Formula, Space group, Case, Method, Result
CdI₆Sr₂, "P3̄1m, #162", -, PET-OMat-S+D3(BJ) (machine-learned potential), shear modulus (Hill average) 6.10 GPa; Young's modulus (Hill average) 15.76 GPa; elastic constant C11 27.41 GPa; elastic constant C12 8.48 GPa; elastic constant C13 7.12 GPa; elastic constant C33 16.48 GPa
uzonite (tetraarsenic pentasulfide), -, pressure: 1 GPa, LDA, computed band gap 1.4 eV
B2 cobalt monoaluminide, "Pm3̄m, #221", "+3.6% shear, axes [110] and [001]", LDA, lowest optical phonon at the zone centre (negative if imaginary) 325.0 cm⁻¹
CN₂NbW₂, "Amm2, #38", -, rMS-RPBEl, density of states within about 0.2 eV of the Fermi level 0.340 states/eV per atom